Calculated properties

a (001)-oriented orthorhombic CoNi₂ surface in No. 71 (7.3 Å thick film) was studied in HISS (remark: doubtful: the cells may be in different spin or electronic states, so their differences needn't come from the stated change), where its workfunction equals 4.29 eV.
Na at the Ca position (Na_{Ca}) in hexagonal CaHf₃N₄ in No. 194 (1 in every 6 substituted) was studied in DFT-HSE06 (remark: doubtful: the cells may differ in a second way, such as a distortion that only some of them made, so their differences needn't come from the stated change), where its DOS near E_F (about ±0.4 eV) equals 0.174 states/eV per atom.
a (110)-oriented triclinic RhBi₂ surface (9.7 Å thick film) was studied in r²SCAN+SOC, where its conduction band minimum below the vacuum level equals 4.05 eV.
monoclinic Si₆CSn₂Ge₃ in No. 5 was studied in DFT-r2SCAN, where its enthalpy of formation equals 0.19 eV atom⁻¹.